Simulation summary

| Crystal | Case | Method | Remark | Molecular adsorption energy, E(surface + molecule) − E(surface) − E(molecule) [eV] |
|---|---|---|---|---|
| a-Si3N4 slab terminated by NH2 (4.3 nm⁻²) and NH (4.3 nm⁻²) | RuO4 adsorbed on a full inhibitor layer of butylamine (bound by BuNH2 → C4H11N*; 1.7 per nm²), simulation cell cross-section 1.16 nm² | HSE06-D3(BJ)//r²SCAN+rVV10 | not checked against measurements; one patch of a glass that a learned potential made; the adsorbed precursor is ionized, so this holds only at about one per cell; the slab has a lower form | -1.08 |
| amorphous HfO2 substrate with 6.7 OH sites per square nanometer bearing the surface-bound MoCl4 and Cl fragments of a dissociated MoCl5 molecule | H2 adsorbed, simulation cell cross-section 1.19 nm² | HSE06-D3(BJ)//r²SCAN+rVV10 | not checked against measurements; one patch of a glass that a learned potential made | -0.06 |
| amorphous SiO2 with 4.1 OH per nm², carrying the product of Mo(CO)6 → Mo(CO)5* + CO | H2 adsorbed, 1.45 nm² cell | HSE06-D3(BJ)//r²SCAN+rVV10 | not checked against measurements; one patch of a glass that a learned potential made; the slab has a lower form | -0.10 |
| clean Mo(110) | MoCl5 adsorbed on a full inhibitor layer of phenol (bound by phenol → C6H5O* + ½ H2; 2.6 per nm²), simulation cell cross-section 1.54 nm² | optB88-vdW//r²SCAN+rVV10 | not checked against measurements; the adsorbed precursor is ionized, so this holds only at about one per cell | -1.43 |
| bare W(110) | isopropoxodimethylaluminium adsorbed on a full inhibitor layer of bis(dimethylamino)dimethylsilane (bound by SiMe2(NMe2)2 → SiC4H12N* + C2H6N*; 1.3 per nm²), 1.48 nm² cell | r²SCAN+rVV10 | not checked against measurements | -0.64 |
| bare TiN(100) | tricarbonyl(trimethylenemethane)ruthenium adsorbed on a full inhibitor layer of pyrrole (bound by pyrrole → C4H4N* + ½ H2; 3.9 per nm²), less one molecule per cell,, 1.78 nm² cell | rev-vdW-DF2//r²SCAN+rVV10 | not checked against measurements; the inhibitors move aside, over an unknown barrier | -0.85 |
| clean Ru(0001) | bis(ethylcyclopentadienyl)ruthenium adsorbed on a full inhibitor layer of 1,2-ethanedithiol (bound by ethanedithiol → C2H5S2* + ½ H2; 3.2 per nm²), less one molecule per cell,, simulation cell cross-section 1.57 nm² | r²SCAN+rVV10 | not checked against measurements | -1.24 |
| clean Cu(111) | tetrakis(tert-butoxo)hafnium adsorbed on a full inhibitor layer of acetylacetone (enol) (bound by Hacac → C5H7O2* + ½ H2; 2.7 per nm²), less one molecule per cell,, simulation cell cross-section 1.48 nm² | rev-vdW-DF2//r²SCAN+rVV10 | not checked against measurements; the inhibitors move aside, over an unknown barrier | -0.89 |
| amorphous Al2O3 surface with an OH density of 7.2 nm⁻² | tricarbonyl(trimethylenemethane)ruthenium adsorbed on a full inhibitor layer of acetic acid (bound by AcOH + OH* → C2H3O2* + H2O; 5.4 per nm²), less one molecule per cell,, simulation cell cross-section 1.11 nm² | ωB97M-V//r²SCAN+rVV10 | not checked against measurements; one patch of a glass that a learned potential made; the reference layer relaxed to a lower form; the slab has a lower form | -0.64 |
| hydroxylated m-ZrO2(-111) surface (4.5 bridging OH/nm²) | MoO2Cl2 adsorbed on a full inhibitor layer of (dimethylamino)trimethylsilane (bound by SiMe3(NMe2) + H* → SiC3H9* + C2H7N; 3.0 per nm²), simulation cell cross-section 1.33 nm² | optB88-vdW//r²SCAN+rVV10 | not checked against measurements | -0.38 |